Simulation summary

Within r²SCAN+rVV10, aniline adsorbed on bare α-quartz SiO2(0001), closed by siloxane bridges (molecular adsorbate, areal density 0.70 nm⁻²) (remark: not checked against measurements) is found to have an adsorption energy (negative if bound) of -0.52 eV.